{"formula": "Cs1 Se4 Y1 Zn2", "sg": "P-3m1", "case": "(0001) surface, another cut of the same face", "xc": "r²SCAN+rVV10", "remark": "may be polar", "surface energy [J m⁻²]": 1.20}
{"formula": "C1 N4 Si2", "sg": "Aea2", "case": "compare: mixture", "xc": "RPBE against the same mixture", "RPBE formation energy with respect to the mixture of competing phases [meV atom⁻¹]": 85}
{"formula": "TiOF", "sg": "P21/c", "xc": "r²SCAN+D4", "average volume per atom [Å3/atom]": 11.4}
{"formula": "tetragonal WSi2", "xc": "r²SCAN", "net magnetization [μ_B/atom]": 0.00}
{"formula": "WS2–MoS2 alloy (5% MoS2) doped with Ta to 10^20.6 cm⁻³, grown at 800 °C, anion share 1 and a hydrogen partial pressure of 10^−4 bar, with a post-growth anneal at 675 °C", "xc": "VASP (PBEsol)", "remark": "hydrogen from H2 or its compound with the anion, whichever gives it the lower chemical potential", "log10 hole carrier concentration (cm-3)": 20.60, "acceptor transition level relative to the VBM [eV]": 0.109, "thermodynamic supersaturation [eV]": 0.113}
{"formula": "Co2 Eu2 N1 Si1", "sg": "Immm", "xc": "r²SCAN", "ρ [g cm⁻³]": 7.36, "energy relative to competing phases [meV atom⁻¹]": 69, "cohesive energy (E_coh) [eV per atom]": 4.49, "density of states at the Fermi energy [per eV per atom]": 1.01}
{"formula": "Co2 Ga7 Pr1", "sg": "I4/mmm", "xc": "r²SCAN", "remark": "4f moments left out", "net magnetization [μ_B/atom]": 0.00}
{"formula": "KCu3S2", "sg": "C2/m", "xc": "r²SCAN", "net magnetization [μ_B/atom]": 0.00}